Calculated properties

Crystal & Case & Theory & Remark & Result \\
\hline
non-crystalline SiO2 with 4.1 surface OH groups per square nanometer & reaction Co(CO)3(NO) → Co(CO)2(NO)* + CO at a full inhibitor layer of (dimethylamino)trimethylsilane (bound by SiMe3(NMe2) + H* → SiC3H9* + C2H7N; 2.8 per nm²), less one molecule per cell,, 1.45 nm² cell & HSE06-D3(BJ)//r²SCAN+rVV10 & not checked against measurements; from a constrained structure, not a true saddle; its electronic state is in doubt; one patch of a glass that a learned potential made; the slab has a lower form & apparent activation energy relative to the separated reactants 0.79 eV; ETS − EIS, with the adsorbed state as initial state (IS) 1.34 eV; ΔETS, inhibited minus uninhibited surface, each at its best site 0.17 eV \\
clean (110) facet of W & tetrakis(dimethylamido)molybdenum adsorbed on a full inhibitor layer of aniline (bound by aniline → C6H6N* + ½ H2; 2.7 per nm²), less one molecule per cell,, 1.48 nm² cell, gas at 10 Pa & transition-state theory on rev-vdW-DF2//r²SCAN+rVV10 & not checked against measurements; its electronic state is in doubt; with estimated vibrations & log10(θ) at adsorption-desorption equilibrium for the intact molecule, 250 °C, reactions ignored -7.6 \\
amorphous Si3N4 with 4.3 NH2 and 4.3 NH per nm² & reaction N-H* + Ru(EtCp)2 → N-Ru(EtCp)* + EtCpH (Ru(EtCp)2 = bis(ethylcyclopentadienyl)ruthenium) at a full inhibitor layer of phenol (bound by phenol → C6H5O* + H*; 1.7 per nm²), less one molecule per cell,, 1.16 nm² cell & HSE06-D3(BJ)//r²SCAN+rVV10 & not checked against measurements; its edge-sharing tetrahedra may be unusually reactive; one patch of a glass that a learned potential made; the slab has a lower form & reaction energy to the adsorbed products, relative to the separated reactants 0.73 eV; overall reaction energy, separated reactants to separated products 2.04 eV \\
OH-terminated disordered RuO2 layer on Ru(0001) at 3.8 OH/nm², modelling native ruthenium oxide & bis(ethylcyclopentadienyl)ruthenium adsorbed on a full inhibitor layer of bis(dimethylamino)dimethylsilane (bound by SiMe2(NMe2)2 + H* → SiC4H12N* + C2H7N; 1.9 per nm²), less one molecule per cell,, 1.57 nm² cell, gas at 10 Pa & transition-state theory on optB88-vdW//r²SCAN+rVV10 & not checked against measurements; its electronic state is in doubt; one patch of a glass that a learned potential made; with estimated vibrations & log10(θ) at adsorption-desorption equilibrium for the intact molecule, 250 °C, reactions ignored -3.8 \\
non-crystalline Al2O3 with 7.2 surface OH groups per square nanometer & reaction O-H* + SiMe2(C2H4CF3)(NMe2) → O-SiMe2(C2H4CF3)* + HNMe2 (SiMe2(C2H4CF3)(NMe2) = (dimethylamino)dimethyl(3,3,3-trifluoropropyl)silane), 1.11 nm² cell, gas at 10 Pa & transition-state theory on ωB97M-V//r²SCAN+rVV10 & not checked against measurements; one patch of a glass that a learned potential made; the slab has a lower form & Ea for desorption of the gaseous product (Arrhenius, 250 °C) 0.67 eV; base-10 logarithm of the product desorption rate constant in s⁻¹ at 250 °C 10.7 \\
non-crystalline HfO2 with 6.7 surface OH groups per square nanometer & reaction O-H* + Hf(NMe2)4 → O-Hf(NMe2)3* + HNMe2 (Hf(NMe2)4 = tetrakis(dimethylamido)hafnium) at a full inhibitor layer of pinacolborane (bound by HBpin + H* → BC6H12O2* + H2; 3.3 per nm²), less one molecule per cell,, 1.19 nm² cell & r²SCAN+rVV10 & not checked against measurements; a surface atom is drawn up, over an unknown barrier; an unconfirmed saddle; one patch of a glass that a learned potential made & apparent activation energy relative to the separated reactants 1.82 eV; ETS − EIS, with the adsorbed state as initial state (IS) 2.74 eV; ΔETS, inhibited minus uninhibited surface, each at its best site 3.87 eV \\
wurtzite CoO(0001) with 5.7 bridging OH per nm² (a model of native cobalt oxide) & reaction O-H* + RuCpEt(CO)2 → O-RuEt(CO)2* + CpH (RuCpEt(CO)2 = dicarbonyl(cyclopentadienyl)(ethyl)ruthenium), 1.40 nm² cell, gas at 10 Pa & transition-state theory on r²SCAN+rVV10 & this method missed its lab check on sticking probabilities & log10(net TOF / s⁻¹) at 150 °C, without competing reactions -6.8; log10(net TOF / s⁻¹) at 250 °C, without competing reactions -5.9; log10(net TOF / s⁻¹) at 350 °C, without competing reactions -5.2; log10(net TOF / s⁻¹) at 450 °C, without competing reactions -4.8 \\
TiN(111) with a full monolayer of O at the next-layer N lattice sites and 1/3 ML H bonded to O & HfCl4 adsorbed on a full inhibitor layer of 3-hexyne (bound by hexyne + H* → C6H11*; 3.1 per nm²), 1.62 nm² cell, gas at 10 Pa & transition-state theory on rev-vdW-DF2//r²SCAN+rVV10 & not checked against measurements; with estimated vibrations & log10(θ) at adsorption-desorption equilibrium for the intact molecule, 250 °C, reactions ignored -9.8 \\
hydroxylated hexagonal La2O3(0001), with 10.0 OH per nm² & reaction MoF6 → MoF5* + F*, 1.20 nm² cell & r²SCAN+rVV10 & other bonds change too; the slab has a lower form; the surface has many forms, and lower ones may exist & Bader charge of the reacting La atom at the transition state 2.11 e; Bader charge of the reacting O atom at the transition state -0.96 e; Bader charge of the reacting Mo atom at the transition state 3.07 e; Bader charge of the reacting F atom at the transition state -0.78 e \\
clean (110) facet of Mo & MoCl5 adsorbed on a full inhibitor layer of (dimethylamino)dimethyl(3,3,3-trifluoropropyl)silane (bound by SiMe2(C2H4CF3)(NMe2) → SiC7H15NF3* + ½ H2; 2.0 per nm²), 1.54 nm² cell & rev-vdW-DF2//r²SCAN+rVV10 & not checked against measurements; the adsorbed precursor is ionized, so this holds only at about one per cell & E_ads of the molecule (negative = bound) -1.67 eV \\
clean (111) facet of Pt & MoO2Cl2 adsorbed on a full inhibitor layer of butylphosphonic acid (bound by BuPO3H2 → PC4H10O3* + ½ H2; 4.8 per nm²), 1.67 nm² cell & transition-state theory on optB88-vdW//r²SCAN+rVV10 & not checked against measurements; with estimated vibrations & Arrhenius desorption activation energy of the intact molecule at 400 °C 0.66 eV; log10(k_des/s⁻¹) for molecular desorption at 250 °C 11.0; log10(k_des/s⁻¹) for molecular desorption at 400 °C 12.5 \\
clean (100) facet of Cu & reaction MoCl5 → MoCl4* + Cl* at a full inhibitor layer of aniline (bound by aniline → C6H6N* + ½ H2; 3.9 per nm²), 1.01 nm² cell, gas at 10 Pa & transition-state theory on r²SCAN+rVV10 & not checked against measurements; from a constrained structure, not a true saddle; the inhibitors move aside, over an unknown barrier; the top may be a constrained point on the way into the layer; with estimated vibrations & log10(k_rev/s⁻¹) at 400 °C -0.1 \\
clean (0001) facet of Ru & bis(acetylacetonato)dicarbonylruthenium adsorbed on a full inhibitor layer of bis(dimethylamino)dimethylsilane (bound by SiMe2(NMe2)2 → SiC6H17N2* + ½ H2; 1.9 per nm²), less one molecule per cell,, 1.57 nm² cell, gas at 10 Pa & transition-state theory on optB88-vdW//r²SCAN+rVV10 & not checked against measurements; with estimated vibrations & log10(θ) at adsorption-desorption equilibrium for the intact molecule, 250 °C, reactions ignored 0.0 \\
amorphous TiO2 with 4.1 OH per nm², carrying the product of O-H* + MoO2Br2 → O-MoO2Br* + HBr & reaction MoO2Br* + H2 → MoHO2* + HBr, 1.46 nm² cell, gas at 10 Pa & transition-state theory on ωB97M-V//r²SCAN+rVV10 & not checked against measurements; one patch of a glass that a learned potential made; the precursor's own reaction is doubtful & log10(net TOF / s⁻¹) at 150 °C, without competing reactions -13.3; log10(net TOF / s⁻¹) at 250 °C, without competing reactions -10.3; log10(net TOF / s⁻¹) at 350 °C, without competing reactions -8.3; log10(net TOF / s⁻¹) at 450 °C, without competing reactions -6.8 \\
Cu2O(100) with 5.6×10¹⁴ cm⁻² bridging OH (copper native oxide model) & reaction C2H5O* + H2O → EtOH + OH* at a full inhibitor layer of ethanol (bound by EtOH + OH* → C2H5O* + H2O; 5.6 per nm²), 1.43 nm² cell & rev-vdW-DF2//r²SCAN+rVV10 & r2SCAN+rVV10 missed its lab check on layers' densities and losses & ETS − EIS, with the adsorbed state as initial state (IS) 0.82 eV; apparent activation energy relative to the separated reactants 0.73 eV; overall reaction energy, separated reactants to separated products 0.16 eV \\
hydroxylated m-ZrO2(-111) slab carrying 4.5 bridging OH per nm² & reaction Ru(C6H6)(chd) → Ru(C6H6)* + chd (Ru(C6H6)(chd) = (benzene)(1,3-cyclohexadiene)ruthenium), 1.33 nm² cell, gas at 10 Pa & transition-state theory on HSE06-D3(BJ)//r²SCAN+rVV10 & not checked against measurements & Ea for desorption of the gaseous product (Arrhenius, 250 °C) 0.67 eV; base-10 logarithm of the product desorption rate constant in s⁻¹ at 250 °C 10.1 \\
bare C54-TiSi2(001) & reaction C4H12NSi* → CH3* + C3H9NSi* at a full inhibitor layer of bis(dimethylamino)dimethylsilane (bound by SiMe2(NMe2)2 → SiC4H12N* + C2H6N*; 1.3 per nm²), 1.57 nm² cell & optB88-vdW//r²SCAN+rVV10 & r2SCAN+rVV10 missed its lab check on layers' densities and losses; the products may lie far above their lowest places; the slab has a lower form & E_rxn, adsorbed final state 0.52 eV \\
amorphous MoO3 surface bearing 4.1 OH groups per square nanometer, a model of the native oxide on Mo metal & HfCl4 adsorbed on a full inhibitor layer of ethanol (bound by EtOH + OH* → C2H5O* + H2O; 3.4 per nm²), less one molecule per cell,, 1.46 nm² cell & transition-state theory on HSE06-D3(BJ)//r²SCAN+rVV10 & not checked against measurements; one patch of a glass that a learned potential made; with estimated vibrations & Arrhenius desorption activation energy of the intact molecule at 250 °C 1.40 eV; log10(k_des/s⁻¹) for molecular desorption at 150 °C 1.1; log10(k_des/s⁻¹) for molecular desorption at 250 °C 4.3; log10(k_des/s⁻¹) for molecular desorption at 350 °C 6.5 \\
pristine NiAl(110) & bis(ethylcyclopentadienyl)ruthenium adsorbed on a full inhibitor layer of butanethiol (bound by BuSH → C4H9S* + ½ H2; 6.5 per nm²), 0.92 nm² cell & rev-vdW-DF2//r²SCAN+rVV10 & not checked against measurements; crowded by its periodic images & E_ads of the molecule (negative = bound) -0.65 eV \\
amorphous WO3 with 4.1 OH per nm² (a model of tungsten's native oxide) & HfCl4 adsorbed on a full inhibitor layer of 3-hexyne (bound by hexyne + H* → C6H11*; 2.7 per nm²), 1.46 nm² cell & transition-state theory on r²SCAN+rVV10 & not checked against measurements; one patch of a glass that a learned potential made; with estimated vibrations & Arrhenius desorption activation energy of the intact molecule at 250 °C 0.62 eV; lg(A/s⁻¹) for desorption of the undissociated molecule, T = 250 °C 17.8; log10(k_des/s⁻¹) for molecular desorption at 150 °C 10.4; log10(k_des/s⁻¹) for molecular desorption at 250 °C 11.8; log10(k_des/s⁻¹) for molecular desorption at 350 °C 12.8 \\
hydroxylated rutile SnO2(110) surface, terminal OH density 4.7 nm⁻² and bridging OH density 4.7 nm⁻² & tricarbonyl(2,3-dimethylbutadiene)ruthenium adsorbed, 1.29 nm² cell & r²SCAN+rVV10 & sensitive to the slab's thickness & change in the cell's dipole moment on adsorption (positive if its positive end points outward) -0.30 e Å; zero-point energy (ZPE) contribution to the adsorption energy 0.01 eV; adsorption entropy from harmonic vibrational frequencies at 250 °C and 1 bar -186 J/(mol K) \\
clean (0001) facet of Co & reaction Co(CO)3(NO) → Co(CO)2(NO)* + CO*, 0.84 nm² cell & r²SCAN+rVV10 & not checked against measurements & reaction energy to the adsorbed products, relative to the separated reactants -2.87 eV \\
Ge(100)-(2×1):H with one H per dimer atom & reaction Ge-H* + HfCl4 → Ge-Cl* + HfHCl3, 1.28 nm² cell, gas at 10 Pa & transition-state theory on r²SCAN+rVV10 & this method missed its lab check on sticking probabilities & log10(net TOF / s⁻¹) at 150 °C, without competing reactions -10.6; log10(net TOF / s⁻¹) at 250 °C, without competing reactions -7.9; log10(net TOF / s⁻¹) at 350 °C, without competing reactions -6.4; log10(net TOF / s⁻¹) at 450 °C, without competing reactions -5.4 \\
bare TaN(100), cubic phase, distorted & reaction Si(nPr)(OMe)3 → C6H15O3Si* + H* (by C-H scission, with the H going to the surface's N; Si(nPr)(OMe)3 = trimethoxy(propyl)silane), 1.54 nm² cell & r²SCAN+rVV10 & not checked against measurements; a structure isn't fully relaxed; the ideal slab's distortion is peculiar to this cell & reaction energy to the adsorbed products, relative to the separated reactants -2.79 eV \\
hydroxylated (0001) surface of wurtzite ZnO with 5.6 bridging OH groups per nm² & bis(cyclopentadienyl)ruthenium adsorbed, 1.08 nm² cell, gas at 10 Pa & transition-state theory on optB88-vdW//r²SCAN+rVV10 & not checked against measurements; the polar slab has an unscreened field & log10(θ) at adsorption-desorption equilibrium for the intact molecule, 250 °C, reactions ignored -5.3 \\